Within LDA, a neutral Ge-on-Si antisite in Ru4GeSi3 (R3) (32-atom cell) is found to have an average displacement of first-nearest-neighbor atoms away from the defect site of 0.019 Å and a largest displacement magnitude among host-lattice atoms of 0.052 Å.

Within PBEsol, a neutral O vacancy (next to 1 Ge and 2 Sn) in SnGeO4 (Cmmm) (24-atom cell) is found to have an average displacement of first-nearest-neighbor atoms away from the defect site of -0.099 Å and a largest displacement magnitude among host-lattice atoms of 0.199 Å.